DFT results

compound  space group  case  observed  method  remark  result
CoMnP  Pnma  -  -  WC  -  mean density of states in a window of roughly ±0.4 eV centred on EF 0.517 states/eV per atom; spin polarisation near the Fermi level -18.57 %; largest atomic spin magnetic moment 2.708 μB
SrMgSe₂  P4/mmm, no. 123  -  -  PET-OMAD-S (machine-learned potential)  -  Voigt–Reuss–Hill shear modulus 31.00 GPa; aggregate Young's modulus Y (VRH) 77.84 GPa; single-crystal elastic constant C11 92.73 GPa; single-crystal elastic constant C12 45.46 GPa; single-crystal elastic constant C13 21.10 GPa; single-crystal elastic constant C33 116.8 GPa
hexagonal antiperovskite Ba₃NSb  -  -  -  PBE  -  E_form -0.9 eV atom⁻¹
ordered Ge₀.₅Si₀.₅O₂  C2, no. 5  neutral Fᵢ center, 36-atom cell, from the pure elements  -  PBE  doubtful: it includes the strain energy of another functional's geometry  defect formation enthalpy ΔHf 0.0 eV
In3GaTeSe3  P3m1  -  -  PBE+D3(BJ)  -  lattice constant a 4.056 Å; unit cell dimension c 16.54 Å
ordered Ge₀.₂₅Si₀.₇₅  R3m, no. 160  -  -  PW91  -  theoretical lowest direct band-gap energy E_dir 1.125 eV
L10 NiFe (110)  -  7.0 Å film  -  PBEsol  -  electron work function 4.7 eV
zinc-blende GaSb  F4̄3m, no. 216  -  Debye temperature = 267 K  PBE  doubtful: the pseudopotential, basis or grid may have caused an error  θD^el 152.7 K
tetragonal ZrAl₃ (100)  -  4.0 Å film  -  EAM (force field)  -  surface formation energy 1.1 J m⁻²
CrSn₂ (0001)  P6₄22, no. 181  5.0 Å film  -  LDA  -  net magnetization 1.2 Bohr magnetons per atom
GaAl₂PAs₂  P3m1, no. 156  neutral V_Ga center, 24-atom cell, from the pure elements  -  SevenNet-0 (machine-learned potential)  -  defect formation enthalpy ΔHf 2.3 eV
WHf₃Se₈  Pmm2, no. 25  As_Se center (site 4 of 4), 1 in 16  -  rev-vdW-DF2  -  mean density of states in a window of roughly ±0.4 eV centred on EF 0.431 states/eV per atom